Compound & Space group & Method & Remark & ΔE_mix vs. Cmcm NiB and Cmcm CoB [meV atom⁻¹] \\
\hline
NiCo3B4 & Cm, #8 & mBEEF & doubtful: it includes the strain energy of another functional's geometry & -1.338 \\